Calculated properties

BiO3Y3 (C2/m); r²SCAN; highest lattice vibrational frequency 578 1/cm; maximum longitudinal phonon frequency at the Gamma point 576 1/cm; centroid of the phonon DOS 242 1/cm; Debye temperature from the mean lattice vibrational frequency 464 K; largest frequency gap in the phonon band structure 0 1/cm; energy of zero-point lattice vibrations 45.0 meV/atom
Ba6Ca2Ir3O18Ru (Cm); r²SCAN (remark: may be too low, without LO-TO splitting); highest lattice vibrational frequency 786 1/cm
BaPtIrO6 (P312); r²SCAN; highest lattice vibrational frequency 682 1/cm; centroid of the phonon DOS 355 1/cm; Debye temperature from the mean lattice vibrational frequency 681 K; largest frequency gap in the phonon band structure 152 1/cm; energy of zero-point lattice vibrations 66.0 meV/atom; constant-volume specific heat (Cv, 298 K) 0.274 kJ/(kg K)
BiK3Te3 (P213); r²SCAN+rVV10; highest lattice vibrational frequency 155 1/cm; maximum longitudinal phonon frequency at the Gamma point 155 1/cm; centroid of the phonon DOS 90 1/cm; Debye temperature from the mean lattice vibrational frequency 172 K; largest frequency gap in the phonon band structure 14 1/cm; energy of zero-point lattice vibrations 16.7 meV/atom
AlPSe4 (P-42c); r²SCAN+rVV10; highest lattice vibrational frequency 480 1/cm; centroid of the phonon DOS 205 1/cm; Debye temperature from the mean lattice vibrational frequency 393 K; largest frequency gap in the phonon band structure 67 1/cm; energy of zero-point lattice vibrations 38.1 meV/atom; constant-volume specific heat (Cv, 298 K) 0.358 kJ/(kg K)
yttrium oxynitrate (YO(NO3)) (Pcca); r²SCAN+rVV10; highest lattice vibrational frequency 1665 1/cm; maximum longitudinal phonon frequency at the Gamma point 1665 1/cm; centroid of the phonon DOS 506 1/cm; Debye temperature from the mean lattice vibrational frequency 971 K; largest frequency gap in the phonon band structure 307 1/cm; energy of zero-point lattice vibrations 94.2 meV/atom
Ca2CoF6 (P21/c); r²SCAN+U; highest lattice vibrational frequency 504 1/cm; maximum longitudinal phonon frequency at the Gamma point 504 1/cm; centroid of the phonon DOS 256 1/cm; Debye temperature from the mean lattice vibrational frequency 491 K; largest frequency gap in the phonon band structure 0 1/cm; energy of zero-point lattice vibrations 47.6 meV/atom
Mg2O3V (P-3m1); r²SCAN+U; highest lattice vibrational frequency 698 1/cm; centroid of the phonon DOS 384 1/cm; Debye temperature from the mean lattice vibrational frequency 737 K; largest frequency gap in the phonon band structure 0 1/cm; energy of zero-point lattice vibrations 71.4 meV/atom; constant-volume specific heat (Cv, 298 K) 0.760 kJ/(kg K)
HLiNd2O3 (Immm); r²SCAN; highest lattice vibrational frequency 1468 1/cm; maximum longitudinal phonon frequency at the Gamma point 1468 1/cm; centroid of the phonon DOS 417 1/cm; Debye temperature from the mean lattice vibrational frequency 800 K; largest frequency gap in the phonon band structure 369 1/cm; energy of zero-point lattice vibrations 77.6 meV/atom
CsCOF3 (P21/c); r²SCAN; highest lattice vibrational frequency 1629 1/cm; maximum longitudinal phonon frequency at the Gamma point 1629 1/cm; centroid of the phonon DOS 408 1/cm; Debye temperature from the mean lattice vibrational frequency 783 K; largest frequency gap in the phonon band structure 591 1/cm; energy of zero-point lattice vibrations 75.9 meV/atom
Sr2CuRhO5 (Cmc21); r²SCAN (remark: may be too low, without LO-TO splitting); highest lattice vibrational frequency 708 1/cm
Lu2Hf2O7 (C2/m); r²SCAN; highest lattice vibrational frequency 946 1/cm; maximum longitudinal phonon frequency at the Gamma point 946 1/cm; centroid of the phonon DOS 328 1/cm; Debye temperature from the mean lattice vibrational frequency 630 K; largest frequency gap in the phonon band structure 103 1/cm; energy of zero-point lattice vibrations 61.0 meV/atom
sodium indium tungstate (NaInW2O8) (P2/c); r²SCAN; highest lattice vibrational frequency 992 1/cm; centroid of the phonon DOS 378 1/cm; Debye temperature from the mean lattice vibrational frequency 725 K; largest frequency gap in the phonon band structure 112 1/cm; energy of zero-point lattice vibrations 70.3 meV/atom; constant-volume specific heat (Cv, 298 K) 0.352 kJ/(kg K)
AgF6Sr2 (Cmce); r²SCAN; highest lattice vibrational frequency 481 1/cm; maximum longitudinal phonon frequency at the Gamma point 477 1/cm; centroid of the phonon DOS 218 1/cm; Debye temperature from the mean lattice vibrational frequency 418 K; largest frequency gap in the phonon band structure 33 1/cm; energy of zero-point lattice vibrations 40.5 meV/atom
matlockite-type barium hydride chloride; r²SCAN; highest lattice vibrational frequency 996 1/cm; maximum longitudinal phonon frequency at the Gamma point 996 1/cm; centroid of the phonon DOS 339 1/cm; Debye temperature from the mean lattice vibrational frequency 650 K; largest frequency gap in the phonon band structure 526 1/cm; energy of zero-point lattice vibrations 63.0 meV/atom
B33 AlZr; r²SCAN; highest lattice vibrational frequency 394 1/cm; centroid of the phonon DOS 214 1/cm; Debye temperature from the mean lattice vibrational frequency 410 K; largest frequency gap in the phonon band structure 25 1/cm; energy of zero-point lattice vibrations 39.8 meV/atom; constant-volume specific heat (Cv, 298 K) 0.382 kJ/(kg K)
CuO7V2Zn (C2); r²SCAN; highest lattice vibrational frequency 999 1/cm; maximum longitudinal phonon frequency at the Gamma point 999 1/cm; centroid of the phonon DOS 384 1/cm; Debye temperature from the mean lattice vibrational frequency 736 K; largest frequency gap in the phonon band structure 85 1/cm; energy of zero-point lattice vibrations 71.4 meV/atom
half-Heusler MgAuSn (F-43m); r²SCAN; highest lattice vibrational frequency 226 1/cm; centroid of the phonon DOS 136 1/cm; Debye temperature from the mean lattice vibrational frequency 261 K; largest frequency gap in the phonon band structure 66 1/cm; energy of zero-point lattice vibrations 25.3 meV/atom; constant-volume specific heat (Cv, 298 K) 0.211 kJ/(kg K)
FeSbTe (P21/c); r²SCAN (remark: may be too low, without LO-TO splitting); highest lattice vibrational frequency 267 1/cm
Ba3S2Se (P-3m1); r²SCAN+rVV10; highest lattice vibrational frequency 247 1/cm; maximum longitudinal phonon frequency at the Gamma point 247 1/cm; centroid of the phonon DOS 121 1/cm; Debye temperature from the mean lattice vibrational frequency 232 K; largest frequency gap in the phonon band structure 0 1/cm; energy of zero-point lattice vibrations 22.5 meV/atom
HfFeIrAl (F-43m); r²SCAN; highest lattice vibrational frequency 360 1/cm; maximum longitudinal phonon frequency at the Gamma point 321 1/cm; centroid of the phonon DOS 207 1/cm; Debye temperature from the mean lattice vibrational frequency 398 K; largest frequency gap in the phonon band structure 50 1/cm; energy of zero-point lattice vibrations 38.6 meV/atom
GeRb2Se4Zn (I-42m); r²SCAN+rVV10; highest lattice vibrational frequency 297 1/cm; maximum longitudinal phonon frequency at the Gamma point 297 1/cm; centroid of the phonon DOS 131 1/cm; Debye temperature from the mean lattice vibrational frequency 251 K; largest frequency gap in the phonon band structure 35 1/cm; energy of zero-point lattice vibrations 24.3 meV/atom
B2CuO6Pb2 (P21/c); r²SCAN; highest lattice vibrational frequency 1336 1/cm; maximum longitudinal phonon frequency at the Gamma point 1335 1/cm; centroid of the phonon DOS 444 1/cm; Debye temperature from the mean lattice vibrational frequency 852 K; largest frequency gap in the phonon band structure 249 1/cm; energy of zero-point lattice vibrations 82.6 meV/atom
Fe2O9Sr3V (P-3m1); r²SCAN+U (remark: has imaginary modes; may be too low, without LO-TO splitting); highest lattice vibrational frequency 787 1/cm